DFT results

We ran r2SCAN-L on RhPdIn2 (space group P4/mmm) (started as P4/mmm (form 1)) and found that its volume is 17 A^3/atom.
When Mo3S4Se2 (space group Cm) (-1.5% biaxial strain in the (001) plane) is calculated with r2SCAN+D3(BJ) (remark: doubtful), the effective mass of electrons is 0.63 m_e.